Computed values

Formula & Symmetry & System & Theory & Work function [eV] \\
\hline
Ti$_{4}$GeSi$_{3}$ & P2$_{1}$/m, #11 & (011) facet & DFT (PBEsol) & 4.16 \\